Computed values

We ran DFT (r2SCAN) on interstitial Na in MgZn3Se4 (P-43m) (an ordered alloy) and found that its Q_Bader(Na), q = +1 is 0.82 e.